First-principles data

GGA-PBE gives Cs3As (space group P63/mmc) (remark: doubtful: it relaxed to a cell whose proportions differ from the given one's by over 8%) a DOS within ~0.2 eV of E<sub>F</sub> of 0.349 states/eV per atom. PET-OMat-S (machine-learned potential) predicts that Ga5AlBi6 (space group Cm) has a min. optical phonon freq. at Γ (imag. as negative) of 26.98 cm^-1. PET-MAD-S 1.6 (machine-learned potential) gives monoclinic Ga<sub>6</sub>AsSb<sub>5</sub> (space group Cm, #8) a heat of formation of -0.26 eV per atom. Stillinger-Weber (force field) gives trigonal Zn<sub>2</sub>SSe (space group P3m1, #156) (+1.5% (0001) biaxial strain, out-of-plane dimension fixed) an energy difference ΔE with respect to the unstrained lattice of 5.287 meV atom⁻¹ and an average in-plane normal stress (+ tensile, − compressive) of 2.561 GPa. rSCAN predicts that orthorhombic PdAu<sub>5</sub>Sn<sub>2</sub> (space group Pmm2, #25) (remark: doubtful: it includes the strain energy of another functional's geometry) has a heat of formation of -0.10 eV per atom. PBE+D3(BJ) gives orthorhombic W<sub>3</sub>ZrSe<sub>8</sub> (space group Pmm2, #25) (+1% [001] uniaxial strain) a DOS within ~0.4 eV of E<sub>F</sub> of 0.313 states/eV per atom, an energy difference ΔE with respect to the unstrained lattice of 0.948 meV atom⁻¹ and a uniaxial stress σ (positive in tension) of 1.587 GPa. r2SCAN+D3(BJ) predicts that rhombohedral InGaSe<sub>2</sub> (space group R3m, #160) (6 GPa) has a min. optical phonon freq. at Γ (imag. as negative) of 52.79 cm^-1. r²SCAN predicts that trigonal TaCrMoC<sub>3</sub> (space group P3m1, #156) ((0001) plane strained biaxially by -2%) has a DOS within ~0.2 eV of E<sub>F</sub> of 0.444 states/eV per atom, a spin polarization near the Fermi level of 13.34 % and a largest atomic spin magnetic moment of 1.975 Bohr magnetons. DFT-LDA gives hexagonal ScRuGe (space group P-62m, #189) an average volume per atom of 15.4 A^3/atom. DFT-LDA predicts that orthorhombic Al<sub>2</sub>TaNbO<sub>8</sub> (space group Pnc2, #30) has a hole effective mass (harmonic mean over directions) of 1.415 m₀. PET-OMat-S+D3(BJ) (machine-learned potential) gives hexagonal Ga<sub>2</sub>TeSe (space group P-6m2, #187) (3 GPa) a min. optical phonon freq. at Γ (imag. as negative) of 28.84 cm^-1. DFT-LDA predicts that rhombohedral Cr<sub>3</sub>NiO<sub>6</sub> (space group R3, #146) (same cell size and shape as Ti<sub>3</sub>NiO<sub>6</sub>) has a largest atomic spin magnetic moment of 2.703 Bohr magnetons.